DFT results

Formula	Space group	Theory	Result
ZnAl2S4 (zinc thioaluminate)	P-3m1, trigonal	HSE06+D3	calculated smallest direct gap 1.959 eV; hole effective mass mh* harmonically averaged over directions 0.543 m0
Cd3Be5S4Se4	P3m1, trigonal	HSE06	calculated smallest direct gap 1.717 eV